* freestanding (010)-oriented ZrO<sub>2</sub> thin film 6 cation layers thick, cut from the ferroelectric orthorhombic Pca2_1 phase, c-axis polarization, substitution of 2 F for one O on both sides of the slab (1 per side, cell area 27 Å²): PBEsol on r2SCAN+rVV10 geometries (remark: not checked against measurements) γ<sub>surf</sub> (mean of both faces, relative to the crystal and free HF and H2O at 0 K) 0.32 J m-2, E<sub>rel</sub> w.r.t. bulk monoclinic P21/c, HF(g) and H<sub>2</sub>O(g) at 0 K 142.0 meV per cation, energy of the parent bulk crystal relative to the bulk monoclinic (P21/c) phase 52.3 meV per cation, formation energy of the F-substituted slab from the clean slab and HF with loss of H<sub>2</sub>O, per O replaced by 2 F (negative if favourable) -2.322 eV, magnitude of the vacuum-level step across the film 0.00 eV
* substrate-free Hf<sub>0.5</sub>Zr<sub>0.5</sub>O<sub>2</sub> film 8 cation layers thick, cut parallel to the (001) plane of the monoclinic P21/c crystal, alternating planes of hafnium and zirconium, uptake of 2 H<sub>2</sub>O per 27 Å² cell on each face: PBEsol on r2SCAN+rVV10 geometries (remark: the same calculation in r2SCAN+rVV10 missed its lab check) γ<sub>surf</sub> (mean of both faces, relative to the crystal and free H2O at 0 K) -0.14 J m-2, average adsorption energy E<sub>ads</sub> per H<sub>2</sub>O molecule, referenced to the clean slab (negative if favourable) -1.464 eV
* substrate-free HfO<sub>2</sub> film 6 cation layers thick, cut parallel to the (100) plane of the monoclinic P21/c crystal, NH-for-O exchange at a coverage of 1 per 27 Å² on each surface: HSE06 on r2SCAN+rVV10 geometries (remark: not checked against measurements) γ<sub>surf</sub> (mean of both faces, relative to the crystal and free NH3 and H2O at 0 K) 2.40 J m-2, E<sub>rel</sub> w.r.t. bulk monoclinic P21/c, NH<sub>3</sub>(g) and H<sub>2</sub>O(g) at 0 K 679.9 meV per cation, surface functionalization energy per O replaced by NH (from the bare film, reactant NH<sub>3</sub>, byproduct H<sub>2</sub>O, negative if downhill) 0.986 eV